DFT results

With Stillinger-Weber (force field), we obtain for rhombohedral Cd5Zn3Se4Te4 in R3m, rhombohedral an incompressibility of 51 GPa. With PET-MAD-S 1.6 (machine-learned potential), we obtain for RbKZrF6 in P312 an incompressibility of 18 GPa. Calculations on rhombohedral scandium cadmium carbide Sc2Cd2C in R-3m, rhombohedral with PET-OMat-S (machine-learned potential) yield an incompressibility of 60 GPa. Calculations on orthorhombic Ag2GeSe2Te in Cmc2_1, orthorhombic with PET-OMat-S (machine-learned potential) yield an incompressibility of 42 GPa. With PET-OMAD-S (machine-learned potential), we obtain for cubic W-Ti compound W3Ti in Pm-3n, cubic an incompressibility of 250 GPa. With PBEsol, we obtain for rhombohedral cadmium tin chloride CdSnCl6 in R-3, rhombohedral an incompressibility of 25 GPa. With PBEsol, we obtain for cubic Sr3SbBr3 in Pm-3m, cubic an incompressibility of 29 GPa. With LDA, we obtain for tetragonal Cs2AsF5 in I4mm, tetragonal an incompressibility of 22 GPa. Calculations on trigonal MgZn5S3Se3 in P3m1, trigonal with MACE-MPA-0 (machine-learned potential) yield an incompressibility of 60 GPa. With PET-OMAD-S+D3(BJ) (machine-learned potential), we obtain for rhombohedral potassium sodium indium chloride KNa2InCl6 in R-3, rhombohedral an incompressibility of 23 GPa. With PBEsol, we obtain for MgPb3Se3Te in R3m an incompressibility of 28 GPa. Calculations on BaMgAu2Ga2 in P-3m1 with PBEsol yield an incompressibility of 66 GPa.